Calculated properties

According to AM05, Heusler Ru2VSi (remark: not the ground state) has an average DOS within approximately ±0.4 eV of the Fermi level of 1.087 states/eV per atom, a spin polarisation in the vicinity of the Fermi level of 44.17 % and a maximum site-projected spin moment of 0.722 μ_B. According to PBEsol, Hf2Ni3CuGa2 (P3m1) has an average DOS within approximately ±0.4 eV of the Fermi level of 0.516 states/eV per atom.